When an O vacancy with added 2 H near the interface of SiO2 on the polar faces of 4H-SiC (2.6 Å into the amorphous SiO2 from interface 1, the Si face, (0001), of 4H-SiC against SiO2) is calculated with HSE06 (remark: one site in one model; includes a wider rearrangement of the stack; its rebonding leaves an atom further out short of a bond; this method missed its lab check), the thermodynamic transition level ε(+2/0) relative to the 4H-SiC valence band maximum is 0.99 eV.

We ran PBEsol on the band of the Ga-N stretch of NH2 bonded to Ga (2 modes per cell) at the reacting site before the step N-H* + SiMe3(NMe2) → N-SiMe3* + HNMe2 on GaN(10-10) slab with a single H adsorbed on every top-layer N and a single NH2 on every top-layer Ga (1.0 nm² cell) (remark: not checked against measurements) and found that its out-of-plane IR intensity per cell is 28 km/mol.